* atomic H adsorbed on Rh(211) precovered with 11.2 H per nm², 1.07 nm² cell: rev-vdW-DF2 shortest H–Rh bond length between adsorbate and surface 1.75 Å
* amorphous oxide of In and Zn in the atomic ratio 2:1, O atom (bonded to 4 In at 2.11 to 2.30 Å), defect-free, quenched sample 3: r2SCAN meta-GGA (remark: such values missed their lab check; a learned potential made the glass) electric quadrupole coupling constant C_Q of the O-17 nucleus 1.94 MHz, quadrupole asymmetry parameter η 0.14
* the gas-phase ligand exchange ScCp2Cl + GeH4 → ScHCp2 + GeH3Cl: collision-limit rate theory on PW6B95-D3(BJ)//ωB97X-D3(BJ) (remark: not checked against measurements; no saddle was found, and the real rate may be far lower) upper-bound log₁₀[k∞(100 °C)/(cm³ molec⁻¹ s⁻¹)] -30.3, upper-bound log₁₀[k∞(200 °C)/(cm³ molec⁻¹ s⁻¹)] -25.7, upper-bound log₁₀[k∞(300 °C)/(cm³ molec⁻¹ s⁻¹)] -22.7, upper-bound log₁₀[k∞(400 °C)/(cm³ molec⁻¹ s⁻¹)] -20.5
* bare bixbyite In2O3(111), C atom (bonded to 3 H and C; 2.3 Å above the adsorbate-free surface's top heavy atom; one of 3 alike) of intact adsorbed Hf(NEtMe)4, coverage 0.56 per nm²: PBEsol ΔSCF on r2SCAN+rVV10 geometries (remark: its lab check passed, but had no case like this) EB(C 1s) (adsorbate-free surface E_vac = 0, calibrated to one experimental line) 289.87 eV
* Si–F bond-breaking reaction of Si(OH)3-F with water in the aqueous phase, 6 further explicit waters, in pure water, associative path: ωB97M-V/C-PCM//B3LYP-D4 (remark: this method missed its lab check; the change with temperature is unreliable) log10(k_Eyring/s⁻¹) per bond at 80 °C in pure water 0.4, log10(k_Eyring/s⁻¹) per bond at 160 °C in pure water 0.7
* hydroxylated β-Ga2O3(010) at a terminal OH coverage of 5.8 nm⁻² and a bridging OH coverage of 5.8 nm⁻², O atom (in HOZn; bonded to H and Zn, and to Ga of the surface; accepting an H bond from O) of the adsorbed product of the step O-ZnEt* + H2O → O-Zn(OH)* + C2H6 (earlier: ZnEt2 binds at O-H and loses Et as C2H6), coverage 0.73 per nm²: r2SCAN on r2SCAN+rVV10 geometries (remark: the product may have lower forms) initial-state Bader charge of O (no core hole) -1.27 e, Q_Bader of O (final state, incl. core-hole charge) -0.80 e, core-hole-induced increase in the adsorbate's Bader electron count (overestimates CT) 0.29
* AlN, B replacing Al paired with H at an interstitial site (B_Al–H_i), net spin 0 μB at charge +1 and 1 μB at charge 0: HISS (remark: one charge is never the lowest (negative U); this method missed its lab check) (+1/0) donor level above the valence band 4.92 eV, donor ionization energy (+1/0) 1.70 eV
* interstitial O near the interface of amorphous HfO2 on amorphous InGaZn4O7, 0.1 Å into the amorphous HfO2 from interface 2, bonded to 1 O at charge +2, bonded to 2 Hf + 1 In at charge -2, Fermi level at the VBM of amorphous InGaZn4O7, against O2 molecules: HSE06 hybrid DFT (remark: one site in one model; the defect moves or rebonds away from this site; not converged with the cell's size; not checked against measurements) formation energy for a defect charge of -2 4.23 eV
* gas-phase dissociative electron attachment e⁻ + SeCl(OtBu) → SeCl⁻ + OtBu: B2GP-PLYP-D3(BJ)//ωB97X-D3(BJ) (remark: not checked against measurements) minimum energy thermochemically required for the reaction at 0 K 0.07 eV
* HF-assisted H2O2 oxidation of the Si-Si bond of the Si model cluster SiH(OH)2-SiH3 in aqueous solution, 3 further explicit waters, etchant at 1 mol/L, its parts already together, multistep oxidation: ωB97M-V/C-PCM//B3LYP-D4 (remark: this method missed its lab check; in ωB97M-V/SMD it lies below a neighboring minimum, so is no barrier from that side) ΔG_TS1 referenced to the separate reactants (Si–O bond making and H transfer, T = 25 °C) 51.6 kJ/mol
* clean, distorted cubic TaN(100) surface, surface Ta atom (bonded to 5 N, and to O of the adsorbate; 0.6 Å below the adsorbate-free surface's top heavy atom; one of 4 alike) beside intact adsorbed dicobalt hexacarbonyl tert-butylacetylene, coverage 0.65 per nm²: r2SCAN on r2SCAN+rVV10 geometries (remark: the thin slab distorts; the surface is metastable, as it has a lower form; a lower magnetic state wasn't used; partly dissociated, with a bond stretched by over 18%) initial-state Bader charge of Ta (no core hole) 2.01 e, Q_Bader of Ta (final state, incl. core-hole charge) 1.51 e, range (max − min) of Ta 4f7/2 shifts over like atoms in the initial-state approximation 0.09 eV
* reaction SiCl* → Cl* + Si* on Si-terminated TaSi2(10-12) precovered with 11.8 Si per nm², 1.53 nm² cell: RPBE//rev-vdW-DF2 (remark: the surface itself rearranges; the layer rearranges into a higher form than its reference, and a lower one may exist) transition-state energy relative to the adsorbed reactant 0.91 eV, Ea,rev (from separately adsorbed products) 1.14 eV, ΔEa,app (covered − clean), with gas-phase reference states 0.18 eV
* near-interface V_O, monoclinic ZrO2(001) on amorphous SiO2, 0.5 Å into the monoclinic ZrO2 from interface 2, at a site bonded to 1 Si + 2 Zr: HSE06 hybrid DFT (remark: one site in one model; a metastable level; a nearby site is lower; a lower state of another sort isn't counted; this method missed its lab check; includes rebonding) unrelaxed (vertical) level for charge +1→+2, measured up from the VBM of monoclinic ZrO2 3.38 eV, relaxation energy after the vertical transition from charge +1 to +2 1.35 eV, total mass-weighted displacement, +2/+1 5.4 amu^½ Å
* bond scission of adsorbed Zn(C2H5)F that gives Zn(C2H5)* and F* on platinum (111): optB88-vdW//rev-vdW-DF2 (remark: this method puts whole depositions too far uphill) reaction energy E_rxn, non-interacting separate adsorbates 0.36 eV
* BaTiO3 (P4mm), tetragonal perovskite structure, in shear on (011) along [100], other stresses relaxed: r2SCAN meta-GGA (remark: in r2SCAN the structure is unstable, or nearly so, even before it's strained; on a coarse k-mesh that may miss the band edges) band-gap energy at the highest point of the r2SCAN stress–strain curve 3.35 eV
* the reaction Ir(cyclo[C(CH2)CHCHCHCH])* → Ir* + cyclo[C(CH2)CHCHCHCH]* on Ir(211) precovered with 3.7 O per nm², 1.09 nm² cell: RPBE//rev-vdW-DF2 (remark: the barrier may be far too high, as the path may not begin at the reactant's lowest pose; the layer rearranges into a higher form than its reference, and a lower one may exist; DFT didn't follow the whole path) transition-state energy relative to the adsorbed reactant 2.16 eV, Ea,rev (from separately adsorbed products) 1.21 eV
* ZnF2(110), reaction Zn* + 2 F* + CF3COOH(g) → Zn vacancy + ZnF(CF3COO)(g) + HF(g) at a top Zn atom (originally bonded to 5 F), 1.65 nm² cell: rev-vdW-DF2//r2SCAN+rVV10 (remark: r2SCAN+rVV10 missed its lab check on which materials etch) overall reaction energy per atom removed 3.05 eV
* GaN, Fe replacing Ga paired with O replacing N (FeGa–ON), charge 0, spin 2, about Cs symmetry, nucleus: Ga with 4 N at 1.91 to 1.96 Å, 3.2 Å from the atom with the most spin, mean of 2 alike: HSE06 hybrid DFT CQ(⁶⁹Ga) -9.56 MHz, η 0.55, Voronoi spin population of the atom 0.008 electrons, atomic s spin population ρs (PAW sphere) 0.002 electrons, l = 1 component of the spin population in the atom's PAW sphere 0.003 electrons, d contribution to the site's PAW-sphere spin magnetisation 0.003 electrons
* the reaction MoI4* + SiH3* → MoI3* + SiH3I* on Mo/Si-terminated tetragonal MoSi2(110): RPBE//rev-vdW-DF2 (remark: this method puts whole depositions too far uphill) reaction energy E_rxn, non-interacting separate adsorbates 0.22 eV
* otherwise uncovered (110) surface of AlSb, reaction CH3* + H* → CH4(g) (recombinative desorption) at two bonded surface atoms (Al-CH3 and Sb-H), 1.61 nm² cell: r2SCAN+rVV10 ZPE contribution to the activation energy -0.04 eV, ZPE(separated products) − ZPE(initial state) 0.07 eV
* hafnon (HfSiO4), Mn replacing Hf (MnHf), charge 0, spin 3/2, about C2v symmetry, nucleus: Hf with 8 O at 2.09 to 2.27 Å, 3.47 Å from the atom with the most spin, mean of 2 alike: DD-PBE0 on HSE06 geometries (remark: hardly checked against measurements for such a metal; the isotropic part lacks core polarization) ¹⁷⁷Hf isotropic hyperfine parameter a_iso 2.41 MHz, axial part (A∥ − A_iso)/2 of the ¹⁷⁷Hf hyperfine tensor 0.21 MHz
* cubic TiN (Fm-3m), type A step edge (close-packed, square-microfaceted) on the titanium-terminated (111) face, unreconstructed, one layer high, from the vicinal (223) surface with terraces 12.0 Å wide, second lowest-energy edge termination in PBEsol at midway chemical potentials, whose least coordinated atom is Ti with 3 neighbours, with 0.33 more N atoms per period than the crystal and its terraces would have: LDA on rescaled PBEsol geometries (remark: the same calculation in r2SCAN+rVV10 missed its lab check; the unreconstructed terrace may be unstable against steps) step-edge formation energy per repeat (Δμ at the centre of the window between the elemental limits) -401 meV, ledge energy per unit length at the centre of the chemical potential window set by the pure elements -135.5 meV/Å, E_step per period (Ti-rich, μ_Ti = μ of pure Ti) 325 meV, E_step per period (N-rich, μ_N = μ of pure N) -1127 meV
* α-quartz SiO2 (P3221), Hf replacing Si paired with Zr replacing Si (HfSi–ZrSi), in its lowest form at each charge: HSE06 hybrid DFT (remark: the pair may not be bound; depends on the cell's size; not checked against measurements) pressure dependence of the (+1/0) level above EV, d(ET − EV)/dP 146 meV/GPa, ∂(E_CBM − ε(+1/0))/∂P -41 meV/GPa
* amorphous In-Zn oxide (In:Zn = 1:2), Zn atom (bonded to 4 O; 3.56 Å from the defect) at an O vacancy holding one H (charge -1; as H on metal; the missing O was bonded to 2 In and 2 Zn; nearest metals Zn at 1.9 Å, In at 2.1 Å, In at 2.3 Å, Zn at 2.7 Å and Zn at 3.2 Å): LAK on r2SCAN geometries (remark: such values missed their lab check; a learned potential made the glass; it may ionize in a larger cell; metals trap two of the electrons, and in HSE06 such forms are almost never as stable as charge +1) C_Q (e²qQ/h) of ⁶⁷Zn -15.2 MHz
* 4H-SiC, Be replacing Si paired with Ge replacing Si (BeSi–GeSi), 4H polytype, charge -1, spin 1/2, on the hexagonal site of Si and the hexagonal site of Si, about C1 symmetry, nucleus: Si with 4 C at 1.85 to 1.90 Å, 1.85 Å from the atom with the most spin, mean of 2 alike: PBEsol on HSE06 geometries (remark: the isotropic part lacks core polarization) A_iso(²⁹Si) 16.3 MHz, anisotropic ²⁹Si hyperfine constant b (A∥ = a + 2b) 0.13 MHz
* polar orthorhombic Hf0.5Zr0.5O2 with Ti substituting for 12.5% of the cations, (001) film at +2% biaxial strain, one quasi-random Hf14Zr14Ti4O64 cell, uniform polarization reversal with oxygen crossing the cation planes, through Pbcm: DFT-LDA (remark: not checked against measurements) energy barrier to polarisation reversal, ΔEb 126.8 meV per formula unit, ΔE between final and initial polarization states, E_final − E_initial, with dopants kept on their original sites 1.7 meV per formula unit, Ps along c (ΔP/2) 73.4 μC cm⁻²
* cubic Au (Fm-3m), bismuth replacing gold at the 60-degree (1/2)⟨110⟩ dislocation, Burgers vector 1/2⟨110⟩, line along ⟨110⟩, glide plane (111), one defect per 8.7 Å of line: DFT (PBEsol) (remark: the same calculation in r2SCAN missed its lab check in other metals) binding energy to the dislocation (positive = attractive) 0.49 eV
* amorphous In-Ga-Zn oxide (In:Ga:Zn = 5:1:6), In atom (bonded to 6 O at 2.11 to 2.19 Å), defect-free, quenched sample 7: r2SCAN meta-GGA (remark: such values missed their lab check, which had only other elements; a learned potential made the glass) quadrupole coupling constant C_Q of ¹¹⁵In 78 MHz, quadrupole asymmetry parameter η 0.63
* gaseous Hf(iPr)Cl3, name: trichloro(isopropyl)hafnium: CCSD(T)//ωB97X-D3(BJ) (remark: not checked against measurements) vertical IP 9.44 eV, adiabatic ionization potential 8.66 eV, vertical electron affinity 0.06 eV, electron affinity (adiabatic) 0.77 eV, anion vertical detachment energy 1.74 eV
* α-Ga2O3 (R-3c) with In at 6.25% of the Ga positions and a dopant density of 2.6 × 10²¹ /cm³, periodic array of neutral dopants, at the undoped r2SCAN lattice, no spin-orbit coupling: HSE06 on r2SCAN geometries (remark: not checked against measurements) doped-to-undoped conduction band velocity ratio at the filling level for one electron per dopant, corrected for supercell band folding 0.99, Bloch character of the unfolded conduction band at the filling level for one electron per dopant atom 98 %, projection of the conduction band onto In atoms at the Fermi energy for one electron per dopant atom 5.5 %, conduction-band character from the original atom on the dopant site before substitution, at the one-electron-per-dopant Fermi level 3.2 %
* cubic IrAl (Pm-3m), Ti randomly substituted for Al, 2.8 per 100 lattice sites, or 6% of the Al sites: DFT (PBEsol) rms displacement u_rms of atoms from their lattice sites 0.01 Å, maximum principal strain relative to the perfect crystal at equal volume, in any cell, ±2 percentage points 0.1 %
* Mo(OH)Cl4* + H* → MoCl4* + H2O* on the Mo/N-terminated β-Mo2N(001) surface: optB88-vdW//rev-vdW-DF2 (remark: this method puts whole depositions too far uphill) reaction energy E_rxn, non-interacting separate adsorbates 0.23 eV